DFT results

a-Zr2Al2O7, reaction Zr-O + NH3 → Zr-NH2 + H-O of one molecule with one Zr-O bond, at one 2.17 Å bond picked for a low transition state, with the attacked Zr bonded to 7 O, and the leaving O to 1 Al and 2 Zr at angles of 99° and 138° to the bond, before the molecule comes by r2SCAN+rVV10 (remark: a learned potential made the glass) → partial charge of the attacked zirconium from Bader analysis 2.66 e, Bader charge of the leaving oxygen -1.44 e
a bilayer of GaSe-type In2SSe (S-In-In-Se from the bottom) on GaSe-type In2SSe (Se-In-In-S from the bottom) sliding from AbbA BaaB to AbbA CbbC stacking, sites lettered from the bottom, anions in capitals by r2SCAN+rVV10 (remark: not checked against measurements) → lattice parameter fixed to that of the isolated monolayer 3.930 Å, magnitude of the electrostatic potential step across a lone GaSe-type In2SSe layer on this lattice 0.173 V, interlayer binding energy (in AbbA BaaB stacking) 15.31 meV/Å², sliding barrier height leaving AbbA BaaB stacking 24.75 meV per unit cell, sliding barrier per area (out of AbbA BaaB stacking) 1.851 meV/Å², interlayer sliding barrier from the AbbA CbbC stacking 19.04 meV per unit cell
(-111)-oriented monoclinic HfO2 after surface hydroxylation (2.3 × 10¹⁴ terminal and 2.3 × 10¹⁴ bridging OH groups/cm²), Si atom (in C2H6ClSi; bonded to 2 C and Cl, and to O of the surface) of reacted SiMe2Cl2 (split into C2H6ClSi (on Hf and O) and Cl (on Hf)), surface coverage 0.76 nm⁻² by r2SCAN on r2SCAN+rVV10 geometries (remark: other products may be lower) → atoms-in-molecules (AIM) charge on Si in the ground state 2.91 e, final-state Bader charge of Si, including the core-hole charge 2.30 e, Bader electrons gained by the adsorbate upon core-hole creation (overestimates the charge transfer) 0.30
a-In2O3, one H2 molecule, at one cell's bottleneck, in a ring of 4 In and 4 O atoms, centred 1.42 Å from the nearest atom of the undisturbed glass, closest contact H to O 1.79 Å by transition-state theory on r2SCAN+rVV10 (remark: not checked against measurements; a learned potential made the glass; for the intact gas, which may also react with the glass; uncertain by an order of magnitude or more; a real film may be far more permeable) → log10 of that cell's dilute-gas permeability in mol/(m s Pa) at 25 °C -47.6, log10 of that cell's dilute-gas permeability in mol/(m s Pa) at 200 °C -35.0, log10 of that cell's dilute-gas permeability in mol/(m s Pa) at 400 °C -28.6